DFT results

formula & case & functional & remark & transition level ε(0/1-) measured down from the CBM [eV] & transition level ε(1-/2-) measured down from the CBM [eV] & transition level ε(0/1-) measured from the VBM [eV] & transition level ε(1-/2-) measured from the VBM [eV] \\
\hline
low-density a-InGaZnO4 (5.53 g/cm³) with interstitial O & at a site where it rests at charge 0 as a peroxide ion, with O bonded to Zn at 1.98 Å, In at 2.17 Å, and O bonded to Ga at 1.99 Å, Zn at 2.05 Å, In at 2.57 Å & DD-PBE0 & a learned potential made the glass; not checked against measurements, and a related check on crystals missed; a single hole may be bound too weakly; one site in one model & 0.74 & 1.96 & 3.04 & 1.82 \\